Computed values

r²SCAN+rVV10 predicts that tetragonal Au2 Ba1 Bi2 (P4/nmm) has an electronic density of states at the Fermi level N(E_F) of 0.39 per eV per atom. r²SCAN predicts that cubic C1 Dy3 Pb1 (Pm-3m) has an electronic density of states at the Fermi level N(E_F) of 0.41 per eV per atom. r²SCAN predicts that hexagonal Fe6 La1 Si6 (P6/mmm) has an electronic density of states at the Fermi level N(E_F) of 0.36 per eV per atom. r²SCAN gives tetragonal Co1 O3 P1 Sc1 Sr2 (P4/nmm) an electronic density of states at the Fermi level N(E_F) of 0.11 per eV per atom. r²SCAN predicts that tetragonal Bi1 La2 Pt4 Sn3 (P-4m2) has an electronic density of states at the Fermi level N(E_F) of 0.58 per eV per atom. r²SCAN predicts that LaPdSi2 (Cmcm) has an electronic density of states at the Fermi level N(E_F) of 0.37 per eV per atom. r²SCAN gives Mo2Mn6P3 (Pmmn) an electronic density of states at the Fermi level N(E_F) of 0.58 per eV per atom. r²SCAN predicts that rhombohedral Al8 La1 Sc3 (R3m) has an electronic density of states at the Fermi level N(E_F) of 0.58 per eV per atom. r²SCAN gives monoclinic Ge4 Nb1 V1 (C2/m) an electronic density of states at the Fermi level N(E_F) of 0.35 per eV per atom. r²SCAN predicts that tetragonal Pd15 Sn4 Ta1 (P4/mmm) has an electronic density of states at the Fermi level N(E_F) of 0.14 per eV per atom. r²SCAN predicts that tetragonal Ge5 Se1 Y8 (I-4) has an electronic density of states at the Fermi level N(E_F) of 0.58 per eV per atom. r²SCAN gives orthorhombic Fe1 Pt5 (Amm2) an electronic density of states at the Fermi level N(E_F) of 0.84 per eV per atom. r²SCAN gives rhombohedral Fe8 Hf3 Nb1 (R3m) an electronic density of states at the Fermi level N(E_F) of 0.55 per eV per atom. r²SCAN predicts that tetragonal Ag4 Ca2 In1 Zn3 (P-4m2) has an electronic density of states at the Fermi level N(E_F) of 0.43 per eV per atom. r²SCAN predicts that cubic In7 Zn1 (Fm-3m) has an electronic density of states at the Fermi level N(E_F) of 0.39 per eV per atom. r²SCAN gives orthorhombic Ga4 Pt2 Sc1 Y1 (Amm2) an electronic density of states at the Fermi level N(E_F) of 0.35 per eV per atom.